Calculated properties

InGaPAs (P3m1) was studied in DFT-PBE, where its calculated band-gap energy equals 0.38 eV.
Within revPBE, a sheet of SnSe2 is found to have a calculated band-gap energy of 0.85 eV.
Within HSE06@PBE, the (110) surface plane of SnO2 (I-42d) (10.3 Å film) is found to have a calculated band-gap energy of 3.15 eV. Experiment gives bulk SnO2 (tetragonal) a band gap of 3.6 eV (bulk value).
Within GLLB-SC, the (100) surface plane of beta-Ga2O3 (17.9 Å film) is found to have a calculated band-gap energy of 4.59 eV. Measurements on bulk Ga2O3 (β, C2/m) find an optical gap of 4.7 eV (single crystal, (100) face, UV transmission).
Within DFT-HSE06, a sheet of Sc2Sb2Se4TeS is found to have a calculated band-gap energy of 1.46 eV.
Within DFT (LDA), Bi2O2Se (I4/mmm) is found to have a calculated band-gap energy of 0.27 eV.
The (11-20) surface plane of InGaNAs (P3m1) (5.6 Å film) was studied in DFT-r2SCAN, where its calculated band-gap energy equals 0.72 eV.
Within DFT-r2SCAN, the (110) surface plane of LiH (Fm-3m) (11.4 Å film) is found to have a calculated band-gap energy of 3.69 eV.